Calculated properties

| Formula | Case | Method | Remark | log10 uptake-rate ratio, Cu(111) over SiOCH, at 150 °C (lower bound) | Upper estimate of log10 of the uptake rate on Cu(111) relative to SiOCH at 150 °C |
|---|---|---|---|---|---|
| Cu(111) (bare) versus SiOCH, represented by methylated amorphous SiO2 with 2.8 Si–CH3 and 1.4 OH per nm² | initial uptake of bis(ethylcyclopentadienyl)ruthenium after the inhibitor methanesulfonic acid (100 Pa; a layer with a one-molecule gap in each cell wherever it stays, which leaves SiOCH with none), partial pressure of the precursor: 10 Pa | transition-state theory on r2SCAN+rVV10 (no better than guessing on published processes) | this method missed its lab check on sticking probabilities; first steps on ideal surfaces, not a film's selectivity; one patch of a glass that a learned potential made; the limits are for a further step that takes 1 s or no time; the slab may have a lower form; this approach missed its lab check on selectivity; uptake on Cu(111) is rough; uptake on SiOCH may be too high | 4.5 | 8.4 |